First-principles data

r2SCAN+rVV10 gives a C atom (bonded to O and 2 C, and to Ni of the surface; one of 2 alike) of intact adsorbed hexafluoroacetylacetone (enol) on bare NiAl (110) substrate (coverage 1.08 per nm²) a length of the C–O bond of 1.48 Å, a shortest C-C bond distance of 1.48 Å, a longest C–C bond length of 1.52 Å, a carbon–nickel bond distance to the surface of 2.01 Å and a Δz above the uppermost heavy atom of the adsorbate-free surface of 1.8 Å.
r2SCAN+rVV10 predicts that a C atom (in CO; bonded to O, and to 3 Rh of the surface) of the adsorbed product of the step W(CO)5* → W(CO)4* + CO* (earlier: W(CO)6 dissociates at its bond to CO) on adsorbate-free Rh (111) facet (coverage 1.01 per nm²) (remark: the product may have lower forms) has a length of the C–O bond of 1.18 Å, a closest C–Rh contact distance to the surface of 2.06 Å, a longest C–Rh(surf) bond length of 2.08 Å and a Δz above the uppermost heavy atom of the adsorbate-free surface of 1.4 Å.